Calculated properties

## Sc2GeS4 [C2/m]
r²SCAN results
V/N: 21.6 A^3/atom